* MgTa5Ir6 (Immm): r2SCAN meta-GGA d_NN(Mg–Ir) 2.64 Å, d_NN(Ta–Ir) 2.68 Å, shortest Ta–Ta distance 2.75 Å
* BaPu2Cl8 (Cm): r2SCAN+U d_NN(Pu–Cl) 2.83 Å, d_NN(Ba–Cl) 3.17 Å
* Tl5CeSe4 (C2/m): r2SCAN+rVV10 d_NN(Tl–Se) 2.94 Å, d_NN(Ce–Se) 2.95 Å
* Ba12Pd6Ag (Im-3): r2SCAN meta-GGA shortest Pd–Pd distance 2.75 Å, d_NN(Ba–Pd) 3.13 Å, d_NN(Ba–Ag) 4.18 Å
* ScHf5Ru4 (P4/mmm): r2SCAN meta-GGA d_NN(Hf–Ru) 2.78 Å, d_NN(Sc–Hf) 3.18 Å
* Na2PaTaN4 (P2/m): r2SCAN meta-GGA d_NN(Ta–N) 2.09 Å, d_NN(Pa–N) 2.27 Å, d_NN(Na–N) 2.55 Å
* CsAcTiO4 (P2_1/m): r2SCAN meta-GGA d_NN(Ti–O) 1.79 Å, d_NN(Ac–O) 2.48 Å, d_NN(Cs–O) 3.04 Å
* Sr3In2Cl8 (C2/m): r2SCAN+rVV10 d_NN(Sr–Cl) 2.85 Å, d_NN(In–Cl) 3.07 Å
* SrCa2Po3 (Immm): r2SCAN+rVV10 d_NN(Ca–Po) 3.24 Å, d_NN(Sr–Po) 3.31 Å
* MgZn6Al2 (Immm): r2SCAN meta-GGA shortest Zn–Zn distance 2.51 Å, d_NN(Zn–Al) 2.63 Å, d_NN(Mg–Zn) 2.82 Å
* TiV2Rh5 (Pbam): r2SCAN meta-GGA d_NN(Ti–Rh) 2.53 Å, d_NN(V–Rh) 2.56 Å
* Ni2CrSe4 (Imma): r2SCAN meta-GGA d_NN(Ni–Se) 2.30 Å, d_NN(Cr–Se) 2.49 Å